compound & space group & case & functional & remark & result \\
\hline
FrNbF₆ & R-3, #148 & (11-20) facet, 8.1-Å-thick slab & hybrid DFT (HSE06) & - & E_vac − E_CBM 3.51 eV \\
BeZnCuGaSe₄ & I-4, #82 & - & DFT-PBEsol & - & reciprocal of the direction-averaged inverse hole effective mass 0.287 m₀; Hill-averaged shear modulus GH 34.19 GPa; E_Hill 88.58 GPa; highest zone-center phonon frequency of the computed cell 480.6 1/cm; enthalpy of mixing ΔH_mix from the I-42m end members Be₂CuGaSe₄ and Zn₂CuGaSe₄ -2.941 meV/atom; Voigt-Reuss-Hill Poisson ratio ν_VRH 0.295 \\
ScPS₄ & - & neutral V_S (site 2 of 4) in a sheet, 36-atom simulation cell, with respect to the elemental phases & hybrid DFT (HSE06) & - & energy of formation 1.29 eV \\
Pt₂Pd₇ & P-62m, #189 & (10-10) facet, 19.7-Å-thick slab & HISS & - & calculated bandgap 0.00 eV \\
PtPdS4 & C2/m & - & DFT (LDA) & - & calculated maximum bandgap in the neighbourhood of the Fermi energy 0.466 eV; calculated occupied-unoccupied gap 0.466 eV \\
Cd₈S₆SeTe & R3m, #160 & neutral V_S (site 6 of 6), supercell size: 48 atoms & hybrid DFT (HSE06) & - & calculated maximum bandgap in the neighbourhood of the Fermi energy 0.784 eV; calculated occupied-unoccupied gap 0.784 eV \\
Ta₃WSe₈ & Cm, #8 & isolated sheet, 1-layer & rVV10 & - & density of states within about 0.2 eV of the Fermi energy 0.516 states/eV per atom \\
TiPd₇ & I4/mmm, #139 & (100) facet, 9.7-Å-thick slab & vdW-DF3-opt2 & - & calculated bandgap 0.00 eV \\
TiTaCo₂ & P4/mmm, #123 & (110) facet, 6.0-Å-thick slab & DFT (LDA) & doubtful: it includes the strain energy of another functional's geometry & specific surface energy 2.84 J/m^2 \\
RbCuC₂ & P4₂/mmc, #131 & neutral Rbᵢ, supercell size: 32 atoms & DFT (r2SCAN) & - & maximum host-atom displacement Δr_max 0.538 angstrom \\
Mg₇In & Fm-3m, #225 & Pb_In, 1 out of 8 & DFT-PBEsol & doubtful & substitution energy E_sub 0.09 eV \\
Pb4Sn4Te5Se3 & Cm & - & r²SCAN+rVV10 & - & ΔEf -0.41 eV/atom \\
KMgTlSiTe₄ & I222, #23 & - & DFT (LDA) & - & calculated maximum bandgap in the neighbourhood of the Fermi energy 1.513 eV; calculated occupied-unoccupied gap 1.513 eV \\
HfPdAgIn & F-43m, #216 & Zn_In, 1 out of 8 & hybrid DFT (HSE06) & doubtful & substitution energy E_sub 0.41 eV \\
Ta₃In₂Se₆ & R32, #155 & (10-11) facet, 5.0-Å-thick slab & hybrid DFT (HSE06) & - & work function φ 4.36 eV \\
HfTa₅W₆ & C2/m, #12 & neutral Nᵢ, supercell size: 24 atoms & optB88-vdW & - & density of states within about 0.4 eV of the Fermi energy 0.697 states/eV per atom \\